First-principles data

Formula	Space group	Functional	ΔE relative to the R-3m configuration [meV per atom]
Mg1 O2 Zn1	#74	GGA-PBEsol	-2.038